Relaxed structures from a DFT study of Mn on Ir's site at the 1/2⟨110⟩ 60° dislocation in Ir (Fm-3m)

They can include metastable forms and reference structures, such as a clean host or a free molecule. Learned potentials proposed many of the starting structures, and made any amorphous part.

The defect in the dipole's cell (Ir629Mn, net moment 1.9 μB), relaxed in PBEsol with the first 429 atoms held:
630
Lattice="41.2196 0 -0.6772 1.2199 26.5685 0.7014 0 0 8.1259" pbc="T T T"
Ir 29.19 1.041 -0.292
Ir 24.336 1.26 -0.314
Ir 26.027 3.374 -0.24
Ir 27.737 5.492 -0.171
Ir 22.82 5.698 -0.175
Ir 24.94 7.872 -0.109
Ir 20.484 8.04 -0.073
Ir 26.536 10.019 -0.053
Ir 41.806 18.627 -0.056
Ir 16.011 7.983 0.024
Ir 21.998 10.23 -0.01
Ir 28.119 12.183 -0.007
Ir 23.564 12.403 0.025
Ir 29.71 14.351 0.036
Ir 17.475 10.246 0.074
Ir 19.005 12.484 0.07
Ir 25.146 14.57 0.064
Ir 15.953 14.682 0.139
Ir 20.551 14.695 0.09
Ir 31.289 16.51 0.081
Ir 26.728 16.74 0.107
Ir 22.118 16.889 0.12
Ir 37.31 18.581 0.092
Ir 32.864 18.65 0.14
Ir 12.946 10.178 0.213
Ir 14.444 12.432 0.158
Ir 11.351 14.57 0.23
Ir 28.342 18.902 0.157
Ir 23.715 19.074 0.159
Ir 35.217 20.875 0.216
Ir 30.177 21.048 0.21
Ir 25.382 21.24 0.206
Ir 11.497 7.925 0.259
Ir 9.859 12.287 0.304
Ir 40.238 20.882 0.269
Ir 36.831 23.016 0.337
Ir 31.897 23.159 0.285
Ir 27.056 23.379 0.269
Ir 28.732 25.497 0.338
Ir 23.893 25.694 0.313
Ir 8.376 9.992 0.387
Ir 6.76 14.384 0.36
Ir 3.665 16.476 0.445
Ir 33.594 25.281 0.363
Ir 41.779 23.073 0.463
Ir 7.292 1.122 0.678
Ir 8.803 3.365 0.669
Ir 10.305 5.602 0.677
Ir 12.145 1.304 0.775
Ir 17.028 1.386 0.948
Ir 13.699 3.519 0.879
Ir 21.9 1.357 1.022
Ir 18.641 3.585 1.041
Ir 26.766 1.15 1.052
Ir 28.447 3.265 1.122
Ir 23.597 3.489 1.104
Ir 15.245 5.711 1.092
Ir 25.317 5.599 1.183
Ir 20.22 5.746 1.175
Ir 27.206 7.746 1.238
Ir 18.258 8.008 1.315
Ir 22.705 7.995 1.259
Ir 24.265 10.141 1.319
Ir 3.972 20.985 1.343
Ir 19.733 10.259 1.379
Ir 25.842 12.299 1.363
Ir 21.284 12.469 1.398
Ir 27.432 14.466 1.405
Ir 22.851 14.649 1.43
Ir 39.549 18.618 1.397
Ir 5.482 23.209 1.39
Ir 6.988 25.452 1.382
Ir 13.752 7.978 1.495
Ir 15.216 10.219 1.49
Ir 16.726 12.467 1.462
Ir 13.652 14.636 1.533
Ir 18.251 14.704 1.465
Ir 29.015 16.632 1.451
Ir 24.428 16.827 1.468
Ir 15.171 16.891 1.512
Ir 19.802 16.921 1.481
Ir 35.088 18.574 1.476
Ir 30.62 18.785 1.506
Ir 12.038 19.034 1.535
Ir 26.037 19 1.513
Ir 16.707 19.131 1.51
Ir 21.382 19.122 1.511
Ir 8.789 21.141 1.481
Ir 13.537 21.285 1.504
Ir 18.272 21.353 1.531
Ir 10.291 23.387 1.456
Ir 15.081 23.522 1.514
Ir 11.82 25.629 1.454
Ir 12.154 12.372 1.579
Ir 9.054 14.484 1.645
Ir 10.546 16.768 1.584
Ir 7.398 18.868 1.626
Ir 32.638 20.94 1.566
Ir 37.769 20.859 1.583
Ir 27.77 21.151 1.564
Ir 23.007 21.306 1.554
Ir 29.471 23.274 1.63
Ir 24.653 23.467 1.613
Ir 19.867 23.557 1.579
Ir 16.652 25.742 1.564
Ir 21.483 25.749 1.647
Ir 9.222 7.81 1.74
Ir 10.664 10.097 1.656
Ir 7.565 12.187 1.735
Ir 5.95 16.577 1.71
Ir 39.316 23.04 1.737
Ir 34.341 23.053 1.656
Ir 31.159 25.386 1.703
Ir 26.309 25.604 1.682
Ir 2.84 18.652 1.851
Ir 9.719 1.218 2.072
Ir 11.224 3.461 2.081
Ir 14.583 1.353 2.225
Ir 19.468 1.397 2.347
Ir 16.165 3.555 2.34
Ir 12.782 5.647 2.277
Ir 29.19 1.041 2.416
Ir 24.336 1.26 2.395
Ir 21.138 3.581 2.435
Ir 1.477 20.935 2.418
Ir 26.027 3.374 2.469
Ir 27.737 5.492 2.538
Ir 17.706 5.741 2.507
Ir 22.82 5.698 2.534
Ir 24.94 7.872 2.6
Ir 20.484 8.04 2.636
Ir 16.011 7.983 2.732
Ir 26.536 10.019 2.656
Ir 21.998 10.23 2.698
Ir 28.119 12.183 2.702
Ir 23.564 12.403 2.733
Ir 29.71 14.351 2.745
Ir 41.806 18.627 2.653
Ir 3.046 23.114 2.665
Ir 17.475 10.246 2.783
Ir 19.005 12.484 2.778
Ir 25.146 14.57 2.772
Ir 15.953 14.682 2.848
Ir 20.551 14.695 2.799
Ir 31.289 16.51 2.79
Ir 26.728 16.74 2.816
Ir 17.486 16.921 2.847
Ir 22.118 16.889 2.828
Ir 37.31 18.581 2.8
Ir 32.864 18.65 2.849
Ir 6.395 21.055 2.807
Ir 11.166 21.22 2.848
Ir 7.888 23.301 2.78
Ir 12.688 23.464 2.837
Ir 9.407 25.544 2.772
Ir 12.946 10.178 2.922
Ir 14.444 12.432 2.867
Ir 11.351 14.57 2.938
Ir 12.857 16.839 2.896
Ir 28.342 18.902 2.866
Ir 9.711 18.96 2.923
Ir 14.371 19.093 2.871
Ir 19.045 19.142 2.863
Ir 23.715 19.074 2.867
Ir 35.217 20.875 2.925
Ir 30.177 21.048 2.919
Ir 25.382 21.24 2.915
Ir 15.905 21.333 2.87
Ir 20.639 21.343 2.898
Ir 17.475 23.554 2.904
Ir 14.233 25.7 2.857
Ir 11.497 7.925 2.968
Ir 9.859 12.287 3.013
Ir 8.244 16.68 2.993
Ir 40.238 20.882 2.977
Ir 36.831 23.016 3.045
Ir 31.897 23.159 2.993
Ir 27.056 23.379 2.977
Ir 22.258 23.529 2.953
Ir 28.732 25.497 3.046
Ir 23.893 25.694 3.022
Ir 19.07 25.762 2.969
Ir 8.376 9.992 3.096
Ir 6.76 14.384 3.069
Ir 5.106 18.754 3.079
Ir 33.594 25.281 3.072
Ir 3.665 16.476 3.154
Ir 41.779 23.073 3.171
Ir 7.292 1.122 3.386
Ir 8.803 3.365 3.377
Ir 10.305 5.602 3.386
Ir 12.145 1.304 3.484
Ir 13.699 3.519 3.587
Ir 17.028 1.386 3.657
Ir 21.9 1.357 3.731
Ir 18.641 3.585 3.749
Ir 26.766 1.15 3.761
Ir 28.447 3.265 3.831
Ir 23.597 3.489 3.813
Ir 15.245 5.711 3.801
Ir 25.317 5.599 3.892
Ir 20.22 5.746 3.883
Ir 27.206 7.746 3.947
Ir 18.258 8.008 4.023
Ir 22.705 7.995 3.968
Ir 24.265 10.141 4.028
Ir 19.733 10.259 4.088
Ir 25.842 12.299 4.071
Ir 21.284 12.469 4.106
Ir 27.432 14.466 4.114
Ir 22.851 14.649 4.139
Ir 39.549 18.618 4.106
Ir 3.972 20.985 4.051
Ir 5.482 23.209 4.098
Ir 6.988 25.452 4.091
Ir 13.752 7.978 4.203
Ir 15.216 10.219 4.199
Ir 16.726 12.467 4.17
Ir 13.652 14.636 4.241
Ir 18.251 14.704 4.174
Ir 29.015 16.632 4.16
Ir 24.428 16.827 4.177
Ir 15.171 16.891 4.221
Ir 19.802 16.921 4.19
Ir 35.088 18.574 4.184
Ir 30.62 18.785 4.215
Ir 12.038 19.034 4.244
Ir 26.037 19 4.222
Ir 16.707 19.132 4.218
Ir 21.382 19.122 4.219
Ir 8.789 21.141 4.19
Ir 13.537 21.285 4.213
Ir 18.272 21.353 4.239
Ir 10.291 23.387 4.164
Ir 15.081 23.522 4.222
Ir 11.82 25.629 4.163
Ir 12.154 12.372 4.288
Ir 10.546 16.768 4.292
Ir 7.398 18.868 4.335
Ir 32.638 20.94 4.275
Ir 37.769 20.859 4.292
Ir 27.77 21.151 4.273
Ir 23.007 21.306 4.263
Ir 29.471 23.274 4.339
Ir 24.653 23.467 4.322
Ir 19.867 23.557 4.287
Ir 16.652 25.742 4.273
Ir 9.222 7.81 4.449
Ir 10.664 10.097 4.365
Ir 7.565 12.187 4.444
Ir 9.054 14.484 4.353
Ir 5.95 16.577 4.419
Ir 39.316 23.04 4.446
Ir 34.341 23.053 4.365
Ir 31.159 25.386 4.411
Ir 26.309 25.604 4.39
Ir 21.483 25.749 4.355
Ir 2.84 18.652 4.56
Ir 9.719 1.218 4.78
Ir 11.224 3.461 4.79
Ir 14.583 1.353 4.933
Ir 16.165 3.555 5.048
Ir 12.782 5.647 4.985
Ir 29.19 1.041 5.125
Ir 24.336 1.26 5.103
Ir 19.468 1.397 5.056
Ir 21.138 3.581 5.144
Ir 1.477 20.935 5.127
Ir 26.027 3.374 5.178
Ir 27.737 5.492 5.246
Ir 17.706 5.741 5.216
Ir 22.82 5.698 5.243
Ir 24.94 7.872 5.308
Ir 20.484 8.04 5.344
Ir 16.011 7.983 5.441
Ir 26.536 10.019 5.365
Ir 21.998 10.23 5.407
Ir 28.119 12.183 5.411
Ir 23.564 12.403 5.442
Ir 41.806 18.627 5.361
Ir 3.046 23.114 5.374
Ir 17.475 10.246 5.492
Ir 19.005 12.484 5.487
Ir 29.71 14.351 5.454
Ir 25.146 14.57 5.481
Ir 20.551 14.695 5.508
Ir 31.289 16.51 5.499
Ir 26.728 16.74 5.525
Ir 22.118 16.889 5.537
Ir 37.31 18.581 5.509
Ir 6.395 21.055 5.516
Ir 7.888 23.301 5.489
Ir 12.688 23.464 5.546
Ir 9.407 25.544 5.481
Ir 12.946 10.178 5.63
Ir 14.444 12.432 5.576
Ir 11.351 14.57 5.647
Ir 15.953 14.682 5.556
Ir 12.857 16.839 5.605
Ir 17.486 16.921 5.556
Ir 32.864 18.65 5.557
Ir 28.342 18.902 5.574
Ir 9.711 18.96 5.631
Ir 14.371 19.093 5.58
Ir 19.045 19.142 5.572
Ir 23.715 19.074 5.576
Ir 35.217 20.875 5.634
Ir 30.177 21.048 5.628
Ir 11.166 21.22 5.557
Ir 25.382 21.24 5.623
Ir 15.905 21.333 5.579
Ir 20.639 21.343 5.607
Ir 17.475 23.554 5.613
Ir 14.233 25.7 5.565
Ir 11.497 7.925 5.676
Ir 9.859 12.287 5.722
Ir 8.244 16.68 5.702
Ir 40.238 20.882 5.686
Ir 31.897 23.159 5.702
Ir 27.056 23.379 5.686
Ir 22.258 23.529 5.662
Ir 23.893 25.694 5.73
Ir 19.07 25.762 5.678
Ir 8.376 9.992 5.804
Ir 6.76 14.384 5.778
Ir 5.106 18.754 5.788
Ir 36.831 23.016 5.754
Ir 33.594 25.281 5.78
Ir 28.732 25.497 5.755
Ir 3.665 16.476 5.862
Ir 41.779 23.073 5.88
Ir 7.292 1.122 6.095
Ir 8.803 3.365 6.086
Ir 10.305 5.602 6.094
Ir 12.145 1.304 6.192
Ir 13.699 3.519 6.296
Ir 17.028 1.386 6.366
Ir 21.9 1.357 6.439
Ir 26.766 1.15 6.47
Ir 28.447 3.265 6.539
Ir 23.597 3.489 6.521
Ir 18.641 3.585 6.458
Ir 15.245 5.711 6.509
Ir 25.317 5.599 6.6
Ir 20.22 5.746 6.592
Ir 27.206 7.746 6.655
Ir 18.258 8.008 6.732
Ir 22.705 7.995 6.677
Ir 24.265 10.141 6.737
Ir 19.733 10.259 6.796
Ir 25.842 12.299 6.78
Ir 21.284 12.469 6.815
Ir 27.432 14.466 6.823
Ir 22.851 14.649 6.848
Ir 39.549 18.618 6.814
Ir 3.972 20.985 6.76
Ir 5.482 23.209 6.807
Ir 6.988 25.452 6.799
Ir 13.752 7.978 6.912
Ir 15.216 10.219 6.908
Ir 16.726 12.467 6.879
Ir 18.251 14.704 6.882
Ir 29.015 16.632 6.869
Ir 24.428 16.827 6.886
Ir 15.171 16.891 6.929
Ir 19.802 16.921 6.899
Ir 35.088 18.574 6.893
Ir 30.62 18.785 6.923
Ir 26.037 19 6.931
Ir 16.707 19.132 6.927
Ir 21.382 19.122 6.928
Ir 8.789 21.141 6.899
Ir 13.537 21.285 6.922
Ir 18.272 21.353 6.948
Ir 10.291 23.387 6.873
Ir 15.081 23.522 6.931
Ir 11.82 25.629 6.871
Ir 12.154 12.372 6.997
Ir 13.652 14.636 6.95
Ir 10.546 16.768 7.001
Ir 7.398 18.868 7.043
Ir 12.038 19.034 6.952
Ir 32.638 20.94 6.983
Ir 37.769 20.859 7.001
Ir 27.77 21.151 6.981
Ir 23.007 21.306 6.971
Ir 29.471 23.274 7.048
Ir 24.653 23.467 7.03
Ir 19.867 23.557 6.996
Ir 16.652 25.742 6.982
Ir 10.664 10.097 7.074
Ir 9.054 14.484 7.062
Ir 5.95 16.577 7.128
Ir 34.341 23.053 7.074
Ir 31.159 25.386 7.12
Ir 26.309 25.604 7.099
Ir 21.483 25.749 7.064
Ir 9.222 7.81 7.158
Ir 7.565 12.187 7.153
Ir 39.316 23.04 7.155
Ir 2.84 18.652 7.269
Ir 9.719 1.218 7.489
Ir 11.224 3.461 7.498
Ir 14.583 1.353 7.642
Ir 12.782 5.647 7.694
Ir 19.468 1.397 7.765
Ir 16.165 3.555 7.757
Ir 1.477 20.935 7.836
Ir 21.138 3.581 7.852
Ir 17.706 5.741 7.925
Ir 3.046 23.114 8.083
Ir 6.395 21.055 8.225
Ir 7.888 23.301 8.198
Ir 9.407 25.544 8.19
Ir 12.857 16.839 8.313
Ir 17.486 16.921 8.265
Ir 9.711 18.96 8.34
Ir 14.371 19.093 8.289
Ir 19.045 19.142 8.28
Ir 11.166 21.22 8.266
Ir 15.905 21.333 8.287
Ir 20.639 21.343 8.316
Ir 12.688 23.464 8.254
Ir 17.475 23.554 8.321
Ir 14.233 25.7 8.274
Ir 8.244 16.68 8.411
Ir 22.258 23.529 8.371
Ir 19.07 25.762 8.387
Ir 5.106 18.754 8.497
Ir 34.023 0.877 -0.261
Ir 38.848 0.858 -0.192
Ir 35.642 3.056 -0.194
Ir 30.854 3.17 -0.224
Ir 32.514 5.323 -0.163
Ir 40.425 3.073 -0.132
Ir 37.262 5.272 -0.141
Ir 34.153 7.499 -0.118
Mn 38.822 7.47 -0.115
Ir 29.503 7.64 -0.12
Ir 35.74 9.69 -0.085
Ir 40.356 9.684 -0.11
Ir 31.115 9.809 -0.073
Ir 37.294 11.898 -0.063
Ir 38.825 14.128 -0.053
Ir 40.341 16.377 -0.073
Ir 32.694 11.982 -0.032
Ir 34.266 14.156 0.004
Ir 35.823 16.352 0.029
Ir 5.27 12.091 0.448
Ir 38.462 25.214 0.426
Ir 2.268 7.55 0.544
Ir 6.921 7.704 0.468
Ir 3.77 9.81 0.504
Ir 2.17 14.207 0.517
Ir 2.461 0.951 0.603
Ir 3.995 3.191 0.607
Ir 0.754 5.306 0.563
Ir 5.504 5.437 0.586
Ir 0.672 11.953 0.553
Ir 36.432 0.847 1.12
Ir 31.609 0.943 1.074
Ir 33.252 3.098 1.144
Ir 38.036 3.053 1.186
Ir 34.885 5.277 1.198
Ir 39.605 5.286 1.212
Ir 30.131 5.397 1.186
Ir 36.507 7.469 1.223
Ir 41.136 7.496 1.221
Ir 31.82 7.557 1.234
Ir 38.057 9.663 1.246
Ir 33.424 9.735 1.276
Ir 28.819 9.904 1.289
Ir 34.994 11.921 1.308
Ir 39.59 11.909 1.264
Ir 30.401 12.073 1.334
Ir 36.546 14.123 1.334
Ir 41.103 14.159 1.256
Ir 38.083 16.353 1.339
Ir 2.13 25.279 1.271
Ir 31.987 14.239 1.376
Ir 33.558 16.403 1.414
Ir 36.026 25.219 1.743
Ir 6.078 9.894 1.807
Ir 4.465 14.287 1.794
Ir 40.906 25.242 1.844
Ir 0.048 0.888 1.903
Ir 1.598 3.122 1.933
Ir 3.127 5.364 1.928
Ir 4.602 7.619 1.87
Ir 1.458 9.744 1.894
Ir 2.972 12.01 1.861
Ir 1.386 16.41 1.887
Ir 4.874 1.032 1.997
Ir 6.398 3.275 1.99
Ir 7.891 5.522 1.958
Ir 34.02 0.874 2.447
Ir 38.847 0.856 2.516
Ir 35.645 3.06 2.514
Ir 30.854 3.17 2.485
Ir 32.511 5.322 2.545
Ir 40.428 3.07 2.576
Ir 37.252 5.261 2.564
Ir 34.15 7.5 2.59
Ir 38.822 7.469 2.567
Ir 29.504 7.64 2.59
Ir 35.74 9.69 2.624
Ir 40.362 9.696 2.596
Ir 31.115 9.809 2.636
Ir 37.292 11.902 2.646
Ir 40.341 16.377 2.635
Ir 32.694 11.982 2.676
Ir 38.825 14.131 2.656
Ir 34.266 14.156 2.712
Ir 35.824 16.35 2.738
Ir 4.557 25.357 2.693
Ir 38.462 25.214 3.134
Ir 6.919 7.704 3.178
Ir 3.772 9.812 3.212
Ir 5.27 12.091 3.156
Ir 2.171 14.21 3.226
Ir 2.462 0.951 3.312
Ir 3.995 3.191 3.315
Ir 0.755 5.306 3.273
Ir 5.504 5.436 3.295
Ir 2.272 7.549 3.252
Ir 0.669 11.949 3.261
Ir 36.432 0.848 3.828
Ir 31.609 0.943 3.783
Ir 33.253 3.098 3.852
Ir 38.036 3.054 3.896
Ir 34.884 5.278 3.909
Ir 39.614 5.269 3.936
Ir 30.131 5.397 3.894
Ir 36.489 7.472 3.946
Ir 41.153 7.495 3.944
Ir 31.827 7.557 3.943
Ir 33.423 9.738 3.985
Ir 38.051 9.677 3.968
Ir 28.819 9.905 3.998
Ir 34.992 11.922 4.018
Ir 39.589 11.909 3.974
Ir 30.401 12.073 4.043
Ir 36.548 14.116 4.043
Ir 41.104 14.158 3.964
Ir 38.084 16.353 4.047
Ir 2.129 25.28 3.98
Ir 31.987 14.239 4.084
Ir 33.557 16.403 4.123
Ir 6.078 9.894 4.516
Ir 4.465 14.287 4.503
Ir 36.027 25.219 4.452
Ir 0.044 0.894 4.612
Ir 1.602 3.121 4.642
Ir 3.129 5.361 4.637
Ir 4.595 7.619 4.58
Ir 1.457 9.743 4.604
Ir 2.971 12.01 4.569
Ir 1.386 16.41 4.596
Ir 40.907 25.242 4.552
Ir 4.875 1.032 4.705
Ir 6.398 3.274 4.699
Ir 7.891 5.521 4.667
Ir 34.02 0.874 5.155
Ir 38.847 0.855 5.226
Ir 35.646 3.06 5.226
Ir 30.854 3.169 5.194
Ir 40.429 3.07 5.285
Ir 32.51 5.322 5.254
Ir 37.251 5.261 5.279
Ir 34.149 7.5 5.299
Ir 38.821 7.469 5.328
Ir 29.505 7.64 5.297
Ir 35.74 9.689 5.331
Ir 40.362 9.695 5.31
Ir 31.115 9.809 5.345
Ir 40.341 16.377 5.344
Ir 37.293 11.901 5.355
Ir 32.694 11.982 5.386
Ir 38.825 14.131 5.365
Ir 34.266 14.156 5.421
Ir 35.824 16.351 5.445
Ir 4.558 25.357 5.402
Ir 38.462 25.214 5.843
Ir 6.919 7.704 5.885
Ir 3.772 9.812 5.921
Ir 5.27 12.091 5.865
Ir 2.171 14.21 5.934
Ir 2.462 0.951 6.02
Ir 3.995 3.191 6.024
Ir 0.755 5.306 5.979
Ir 5.504 5.436 6.003
Ir 2.273 7.549 5.961
Ir 0.669 11.949 5.972
Ir 36.432 0.847 6.536
Ir 31.609 0.943 6.492
Ir 33.251 3.098 6.56
Ir 38.036 3.053 6.606
Ir 34.884 5.277 6.619
Ir 30.131 5.397 6.603
Ir 39.607 5.282 6.657
Ir 36.505 7.469 6.669
Ir 41.135 7.496 6.667
Ir 31.82 7.557 6.652
Ir 33.424 9.735 6.693
Ir 38.058 9.659 6.691
Ir 28.819 9.904 6.706
Ir 34.995 11.922 6.726
Ir 39.589 11.908 6.685
Ir 41.103 14.159 6.672
Ir 2.128 25.28 6.687
Ir 30.402 12.073 6.752
Ir 36.546 14.122 6.753
Ir 31.987 14.239 6.793
Ir 33.558 16.403 6.831
Ir 38.083 16.353 6.756
Ir 6.079 9.894 7.224
Ir 4.465 14.287 7.212
Ir 36.027 25.219 7.161
Ir 0.048 0.888 7.322
Ir 3.127 5.364 7.345
Ir 4.602 7.619 7.289
Ir 1.458 9.744 7.314
Ir 2.972 12.01 7.277
Ir 1.386 16.41 7.305
Ir 40.906 25.242 7.261
Ir 4.874 1.032 7.414
Ir 1.598 3.122 7.351
Ir 6.398 3.275 7.407
Ir 7.891 5.521 7.375
Ir 4.558 25.357 8.11
